First-principles data

Crystal; Space group; Theory; Strongest infrared line [cm-1]; Strongest infrared line's intensity [km/mol]; Total infrared intensity [km/mol]; Highest polar longitudinal frequency [cm-1]
ZnSc2GeO6; R3; r²SCAN; 446; 2450; 9410; 725
Bi1 F5 Zn1; C2/c, No. 15; r²SCAN; 406; 786; 2432; 562
Mo1 O3; Pc, No. 7; r2SCAN+rVV10 and r2SCAN; 601; 2067; 7534; 1022
Gd1 K1 Mo2 O8; P1̄, No. 2; r2SCAN and HSE06; 791; 1391; 8246; 980
gamma-TaON; -; r²SCAN; 500; 1981; 8220; 1038
Ba1 Cu1 O5 Y2; Pnma, No. 62; r2SCAN and HSE06; 304; 1134; 6850; 614
Cl3 In1; C2/m, No. 12; r2SCAN+rVV10 and r2SCAN; 237; 119; 574; 301
Br4 Cs2 Mn1; Pnma, No. 62; r2SCAN+U+rVV10 and HSE06; 235; 96.4; 441; 254
Li2 Nb1 O6 Ta1; P4mm, No. 99; r²SCAN; 595; 5408; 15445; 938
Mn1 Rh1 Si1 Ti1; F4̄3m, No. 216; r²SCAN; 272; 3089; 6237; 399
pharmacolite (CaHAsO₄·2H₂O); -; r2SCAN+rVV10 and r2SCAN; 3002; 1411; 12094; 3604
Al1 As3 Sr3; Cmce, No. 64; r2SCAN+rVV10 and r2SCAN; 320; 374; 2151; 358
6R-PbI₂; -; r2SCAN+rVV10 and r2SCAN; 60; 272; 304; 125
As2 Ba1 Ca2; P3̄m1, No. 164; r2SCAN+rVV10 and r2SCAN; 199; 731; 1343; 242
Bi3 Mo2 O12 Sc1; C2/c, No. 15; r²SCAN; 718; 3331; 20322; 919
CdCrO4; Cmcm; r²SCAN; 822; 1522; 3873; 1017